Simulation summary

K2Na2OICl [No. 107] by r²SCAN -> D_calc 2.515 g/cm³, average nearest-neighbor distance 2.513 Å, mean shortest distance from I to any other atom 2.925 Å, mean shortest distance from Cl to any other atom 2.853 Å
BaSn5 [P6/mmm] by r²SCAN -> volume 30.4 Å^3/atom
vanadium-gallium [No. 65], (010) slab, 6.2 Å thick film by MACE-MPA-0 (machine-learned potential) -> surface energy γ 1.84 J m⁻²
WMoS3Te [No. 156] by B3LYP -> computed widest gap in the density of states around EF 1.460 eV, computed highest occupied to lowest unoccupied eigenvalue gap 1.460 eV
VNiSi [No. 216], (110) slab, 9.6 Å thick film by optB86b-vdW -> net magnetic moment μ 0.00 Bohr magnetons per atom
gamma-yttrium disilicate, (010) slab, 16.2 Å thick film by HSE06@PBE -> ionisation energy 7.74 eV
CsCl-type ScAg, (110) slab, 9.7 Å thick film by GGA-PBE -> density of states N(E) averaged over approximately EF ± 0.2 eV 1.115 states/eV per atom
PtAl, (110) film, about 13 Å thick, with Mn for the outermost Al by PBE+rVV10L -> E_vac − EF 4.75 eV
gamma-InSe [R3m], sheet, 1 layer by LDA -> formation energy per atom -0.46 eV/atom
mercury telluride, slab model of the (110) surface, ~7 Å thick, outermost Te replaced by Se by GGA-PBE -> average nearest-neighbor distance 2.727 Å, distance between the outermost atomic planes 4.614 Å, minimum distance d_min from a substitution site to any atom in the rest of the slab 2.686 Å
Nb3CN2 [No. 71], (010) slab, 6.6 Å thick film by GGA-PBE -> surface energy γ 1.40 J m⁻²
Co2Ta3Nb3S12 [No. 150] by LAK -> density of states N(E) averaged over approximately EF ± 0.4 eV 0.306 states/eV per atom
monoclinic InGaO3 [No. 12], (100) slab, 6.3 Å thick film by GGA-PBE -> computed band-gap energy 1.97 eV; vs lab value: bulk InGaO3 (β-Ga2O3 type, C2/m): band gap = 3.3 eV (approximate)
zincblende titanium carbide [No. 216], (110) slab, 11.6 Å thick film by GGA-PBEsol -> CBM depth below vacuum 3.41 eV
hcp zirconium by GGA-PBEsol -> density of states N(E) averaged over approximately EF ± 0.2 eV 1.013 states/eV per atom
CoPtAuCu [No. 25], (110) slab, 6.7 Å thick film by GGA-PBEsol (remark: doubtful) -> density of states N(E) averaged over approximately EF ± 0.2 eV 1.124 states/eV per atom, spin polarisation in the vicinity of the Fermi level -62.21 %
LiFeN [No. 186], (11-20) slab, 7.3 Å thick film by PW91 (remark: doubtful) -> computed band-gap energy 0.00 eV
cinnabar-type mercury selenide, (10-10) slab, 13.5 Å thick film by HSE -> computed band-gap energy 1.62 eV; vs lab value: bulk HgSe (F-43m): band gap = 0.0 eV (zero-gap material)
ordered ZnSe0.5Te0.5 [No. 156] by GGA-PBEsol -> lattice parameter a 4.132 Å, unit-cell parameter c 6.792 Å, D_calc 5.578 g/cm³, average nearest-neighbor distance 2.489 Å, avg. distance from Se to its 4 NNs 2.483 Å
ordered Sn0.1Ge0.9 [No. 8], neutral Ge vacancy (V_Ge) (site 8 of 9), Sn-rich environment, 30 atoms per supercell by LDA -> formation enthalpy 2.56 eV
Li2TaNbN4 [No. 12] by LDA (remark: doubtful) -> harmonic mean of the directional hole effective masses 0.767 m₀
γ-lithium aluminate, (001) slab, 9.4 Å thick film by r²SCAN (remark: doubtful: it includes the strain energy of another functional's geometry) -> surface energy γ 1.83 J m⁻²
cupric oxide [No. 131], (101) slab, 10.1 Å thick film by GGA-PBEsol -> surface energy γ 0.75 J m⁻²
Pt2PbO4 [P-1], Cu substituting for Pt (site 3 of 4), 1 in 8 by PET-OMat-S (machine-learned potential) -> substitution energy E_sub 0.05 eV
chlorargyrite (silver chloride), Mn incorporated on the Ag sublattice (Mn_Ag), 1/16 substitution by GGA-PBE (remark: doubtful: the moment doesn't fit the electron count, so bands are partly filled on this k-mesh) -> net spin magnetic moment per cell 4.965 μ_B, highest spin moment of any atom 4.432 μ_B
Pb3Sn2S5 [No. 12] by r²SCAN -> shortest interatomic distance 2.877 Å
WMoS2Se2 [No. 187], As incorporated on the S sublattice (As_S), +1.5% biaxial strain in the (0001) plane (indexed on the ordered cell), 25% As doping by LDA (remark: doubtful) -> net spin magnetic moment per cell 0.001 μ_B, highest spin moment of any atom 0.000 μ_B
CdHgZn2Cl8, two-dimensional crystal by WC -> CBM depth below vacuum 4.85 eV
NbMoCN [No. 156], neutral Nb on the Mo site (Nb_Mo), relative to the pure elements, supercell of 36 atoms by PET-OMat-S (machine-learned potential) -> formation enthalpy -0.65 eV
Pb3SSe2 [No. 139], P incorporated on the Se sublattice (P_Se), 1/10 substitution by r²SCAN -> lattice parameter a 4.305 Å, unit-cell parameter c 18.23 Å, average distance from the dopant site to its 6 nearest neighbors 2.922 Å, relative change in volume per atom -1.436 %
YCoGa5 [No. 123], neutral Y vacancy (V_Y), supercell of 28 atoms by GGA-PBE -> average outward displacement of the defect's nearest neighbors -0.134 Å, largest atomic shift in the host crystal 0.170 Å
Si4C3Ge [Amm2], neutral Ge interstitial, 48-atom cell, from the pure elements by r²SCAN -> formation enthalpy 4.94 eV